DFT results

Q: What does r2SCAN meta-GGA give for arsenic incorporated on the zinc sublattice in ZnInGaO₄ [R3m] (remark: this charge state isn't settled)?
A: The nearest-neighbour As–O distance, charge state +3 is 1.72 angstrom, the magnitude of the As displacement from its lattice site for defect charge +3 is 0.03 angstrom, the nearest-neighbour As–O distance, charge state +1 is 1.84 angstrom and the magnitude of the As displacement from its lattice site for defect charge +1 is 0.10 angstrom.

Q: What does r2SCAN meta-GGA give for arsenic in an interstitial position in alpha-quartz GeO₂ [P3₁21]?
A: The nearest-neighbour As–O distance, charge state +5 is 1.73 angstrom, the nearest-neighbour As–O distance, charge state +3 is 1.75 angstrom, the nearest-neighbour As–O distance, charge state +1 is 1.79 angstrom and the nearest-neighbour As–O distance, charge state -1 is 1.78 angstrom.

Task: estimate the HSE06 hybrid DFT result for As on O's site in HfO2 [Pca21] (on the 4a site with 3 Hf + 1 O neighbours at a mean 2.21 Å).
Answer: nearest-neighbour As–O distance, charge state +5 1.77 angstrom, magnitude of the As displacement from its lattice site for defect charge +5 1.30 angstrom, nearest-neighbour As–O distance, charge state +3 1.81 angstrom, magnitude of the As displacement from its lattice site for defect charge +3 0.99 angstrom, nearest-neighbour As–O distance, charge state +1 1.98 angstrom and magnitude of the As displacement from its lattice site for defect charge +1 0.18 angstrom

Q: What does HSE06 hybrid DFT give for interstitial As in tetragonal PbTiO3 [P4mm]?
A: The nearest-neighbour As–O distance, charge state +5 is 1.78 angstrom, the nearest-neighbour As–O distance, charge state +3 is 1.84 angstrom and the nearest-neighbour As–O distance, charge state -1 is 1.82 angstrom.

Task: estimate the HSE06 hybrid DFT result for arsenic incorporated on the aluminum sublattice in Y₃Al₅O₁₂ garnet (Wyckoff 16a site, 6-fold coordinated by O, mean neighbour distance 1.92 Å).
Answer: nearest-neighbour As–O distance, charge state +2 1.83 angstrom, magnitude of the As displacement from its lattice site for defect charge +2 0.00 angstrom, nearest-neighbour As–O distance, charge state 0 2.08 angstrom and magnitude of the As displacement from its lattice site for defect charge 0 0.01 angstrom